DFT results

amorphous SiO₂ with a surface OH concentration of 4.1 × 10¹⁴ cm⁻², etch step (*O)3SiF + PF3(g) → (*O)2SiF2 + *OPF2 (PF3 breaking the Si-O back bond), at the Si that starts bonded to F at 1.58, O at 1.60, O at 1.61 and O at 1.63 Å, whose 1.63 Å bond breaks, 1.45 nm² cell by transition-state theory on HSE06-D3(BJ)//r2SCAN+rVV10 with a CCSD(T) cluster correction (remark: r2SCAN+rVV10 missed its lab check on barriers; one patch of a glass that a learned potential made; one site of one small amorphous model; the reference surface relaxed to a lower form; the surface is metastable, as it has a lower form) → log10 of the rate of passage through the TS in s⁻¹ per free site from the gas-phase reactant at 1 Torr and 25 °C -32.2, log10 of the rate of passage through the TS in s⁻¹ per free site from the gas-phase reactant at 1 Torr and 250 °C -18.1, log10 of the rate of passage through the TS in s⁻¹ per free site from the gas-phase reactant at 1 Torr and 600 °C -10.5, decadic logarithm of the barrier-crossing rate constant in s⁻¹ from the adsorbed state at 25 °C -27.9, decadic logarithm of the barrier-crossing rate constant in s⁻¹ from the adsorbed state at 250 °C -11.3, decadic logarithm of the barrier-crossing rate constant in s⁻¹ from the adsorbed state at 600 °C -2.4